{"formula": "superhydrous phase B (Mg₁₀Si₃O₁₄(OH)₄)", "sg": "Pnnm", "experiment": "density 3.327 g/cm³ (superhydrous phase B)", "xc": "r2SCAN meta-GGA", "energy above the convex hull [meV per atom]": 19, "cohesive energy Ec [eV atom⁻¹]": 5.32, "crystallographic density Dx [g cm⁻³]": 3.31}
{"formula": "FeRh3Ir", "sg": "P21/m", "case": "193Ir Mössbauer spectrum", "xc": "r2SCAN meta-GGA", "Ir Mössbauer isomer shift with respect to iridium metal [mm/s]": 0.69}